Crystal, Space group, Case, Functional, Average DOS within approximately ±0.2 eV of the Fermi level [states/eV per atom]
LaNi2P2, "I4/mmm, No. 139", "(100) surface plane, 4.0 Å thick", r2SCAN meta-GGA, 0.550
HfTi3, "P4/mmm, No. 123", "(110) surface plane, 10.6 Å thick", DFT (PBE), 1.942
Pt, -, "(111) film, ca. 12 Å thick, outermost platinum exchanged for copper", DFT (PBE), 1.131
MnP-type PtSi, -, "(001) surface plane, 11.8 Å thick", DFT (PBE), 0.277